Computed values

Calculations on Ga4NPAs2 [R3m, #160] with PBE+D3 (remark: doubtful: it includes the strain energy of another functional's geometry) yield a formation energy from the elements of -0.2 eV atom⁻¹. With DFT-PBEsol, we obtain for NiMnLa2O6 [Fm-3m, #225] a formation energy from the elements of -2.5 eV atom⁻¹. Calculations on ordered Sn0.1Si0.4Ge0.5 [Imm2, #44] with PET-OMat-S (machine-learned potential) yield a formation energy from the elements of 0.0 eV atom⁻¹. Calculations on Ta2TiN3 [P-6] with TPSS (remark: doubtful: it includes the strain energy of another functional's geometry) yield a formation energy from the elements of -1.3 eV atom⁻¹.